DFT results

compound & space group & case & functional & remark & result & observed \\
\hline
In3AlAs2Sb2 & P3m1 & at 2 GPa & MACE-MPA-0+D3(BJ) (machine-learned potential) & - & atomic volume 28.8 Å^3/atom & - \\
2H-WTe2 & - & (0001) plane strained biaxially by +2.4%, remaining dimensions unchanged & rVV10 & - & ΔE vs. the undeformed cell 13.45 meV per atom; half-trace of the in-plane stress tensor (compression negative) 3.215 GPa & - \\
tetragonal Y2PdAg & P4/mmm, tetragonal & - & LDA & without LO-TO splitting & highest-frequency Γ mode without LO–TO splitting 180 cm⁻¹ & - \\
rhombohedral InGa5AlSb7 & R3m, rhombohedral & - & PBEsol & - & bulk modulus K 50 GPa & - \\
K2NiF4-type Rb2MgF4 & I4/mmm, tetragonal & +1% axial strain in the [100] direction & HSE06 & - & min. optical phonon freq. at Γ (imag. as negative) 79.30 cm⁻¹ & - \\
Y2AlN3 & Immm & - & HSE06 & - & computed bandgap 1.65 eV & - \\
monoclinic SnH4 & C2/c, monoclinic & pressurized to 3 GPa & rVV10 & without LO-TO splitting & highest-frequency Γ mode without LO–TO splitting 1898 cm⁻¹ & - \\
stannite Cu2HgSnS4 & - & -2% axial strain in the [110] direction & vdW-DF & - & ΔE vs. the undeformed cell 1.747 meV per atom; applied uniaxial stress (σ > 0 for tension) -1.178 GPa & - \\
orthorhombic Hf2TiZr6Ag3 & Cmmm, orthorhombic & - & optB86b-vdW & doubtful: it includes the strain energy of another functional's geometry & enthalpy of formation -0.09 eV/atom & - \\
trigonal HfRuI6 & P-31m, trigonal & (0001)-plane biaxial strain: -0.75% & HSE06+D3 & - & strain perpendicular to the (0001) plane 0.119 % & - \\
monoclinic As2Se3 & C2/m, monoclinic & - & rVV10 & without LO-TO splitting & highest-frequency Γ mode without LO–TO splitting 227 cm⁻¹ & - \\
Ca2NI & P63/mmc & at 1.5 GPa & SevenNet-0 (machine-learned potential) & - & atomic volume 22.7 Å^3/atom & - \\
D022 NbAl3 & - & -1% axial strain in the [100] direction & r2SCAN & - & cell length c 8.588 Å; crystal density 4.603 g/cc; mean distance to the closest neighbouring atom 2.702 Å; minimum distance from Nb to its nearest neighbors 2.702 Å; largest Nb–ligand distance in the first coordination shell 2.884 Å; average Poisson strain 0.237 % & unstrained NbAl3 (D0_22, I4/mmm): a = 3.845, c = 8.601 Å; unstrained NbAl3 (tetragonal, I4/mmm): density = 4.46 g/cm³ (theoretical density) \\
rhombohedral AuMnS2 & R-3m, rhombohedral & constrained to the AuCoS2 lattice & LDA+SOC & - & average DOS within approximately ±0.2 eV of the Fermi level 0.316 states/eV per atom; highest spin moment of any atom 1.894 Bohr magnetons; magnitude of the largest atomic orbital magnetic moment 0.021 Bohr magnetons & - \\
HfZrCN & I41md & - & HISS & - & computed bandgap 0.00 eV & - \\
CdZn3Te4 & Pm & - & r2SCAN & - & atomic volume 30.2 Å^3/atom & - \\
monoclinic PbSnSeTe & P21/m, monoclinic & - & PBEsol & - & atomic volume 29.7 Å^3/atom & - \\
CaGe3S4 & Pm & +2.4% biaxial strain in the (010) plane, other dimensions held & r2SCAN+rVV10 & doubtful: this method may have relaxed the cell to another structure than the given one; without LO-TO splitting & highest-frequency Γ mode without LO–TO splitting 334 cm⁻¹ & - \\
tetragonal Y3AgAuIn & I4/mmm, tetragonal & - & SevenNet-0 (machine-learned potential) & - & atomic volume 24.9 Å^3/atom & - \\
orthorhombic Fe2BiSbO8 & Immm, orthorhombic & +0.8% axial strain in the [100] direction & PBEsol & - & min. optical phonon freq. at Γ (imag. as negative) 28.27 cm⁻¹ & - \\
KNaO6At2 & R3 & - & TASK & - & CBM effective mass 0.42 m_0 & - \\
ZnAu2Al & P4/mmm & - & HSE06 & - & enthalpy of formation -0.29 eV/atom & - \\
rhombohedral ordered Ga0.5Al0.5O & R-3m, rhombohedral & +1.2% axial strain in the [1-100] direction & AM05 & - & computed bandgap 0.00 eV & - \\
NbVTa2 & Fm-3m & - & PBEsol & - & average DOS within approximately ±0.2 eV of the Fermi level 1.544 states/eV per atom; average band velocity magnitude at EF 4.642 10⁵ m/s; Drude plasma energy ħω_p averaged over directions 8.210 eV; mean ρ0 × λ over crystal directions 4.072 10⁻¹⁶ Ω m² & - \\